DFT results

the N_O defect in a-In-Ga-Zn-O with a cation ratio of In:Ga:Zn = 5:1:3 (O site originally coordinated by Zn (2.10 Å) and three In (2.10, 2.12 and 2.33 Å)) was studied in DD-PBE0 (remark: a learned potential made the glass; not checked against measurements, and a related check on crystals missed; a single hole may be bound too weakly; one site in one model), where its effective U of the defect equals -0.03 eV.